DFT results

We ran r2SCAN on a neutral N interstitial in Ba2Mg6Ge3 (space group P31m) (33-atom cell) and found that its largest shift of a host atom is 0.266 Å.
We ran PBEsol on InCu2Ba (space group R-3m) and found that its density of states within about 0.2 eV of the Fermi level is 0.577 states/eV per atom, its mean Fermi velocity is 5.176 10⁵ m/s, its shear modulus (Hill average) is 20.12 GPa, its Young's modulus (Hill average) is 53.19 GPa, its elastic constant C11 is 111.5 GPa and its elastic constant C12 is 55.31 GPa.
We ran BEEF-vdW on CaNiGa6 (space group P4/mmm) and found that its density of states within about 0.4 eV of the Fermi level is 0.279 states/eV per atom.
We ran r2SCAN on a neutral Ir-on-Sc antisite defect (IrSc) in Ga3Ir2Sc3 (space group P31m) (24-site supercell) and found that its mean outward shift of the defect site's first shell of neighbours is -0.185 Å and its largest shift of a host atom is 0.637 Å.